First-principles data

Q: What does r2SCAN give for a Ga atom (bonded to 4 O; 3.45 Å from the defect) at interstitial H (charge +1; as a hydroxyl; nearest metals Zn at 2.4 Å, Zn at 2.5 Å, In at 2.7 Å, Ga at 2.7 Å and Zn at 2.8 Å) in amorphous phase of InGaZnO4 (3 K/ps quench) (remark: such values missed their lab check; a learned potential made the glass; includes a lasting rearrangement of the glass; the sign means little, as η is near 1)?
A: The ⁷¹Ga quadrupolar coupling constant C_Q is 22.7 MHz and the η_Q is 0.94.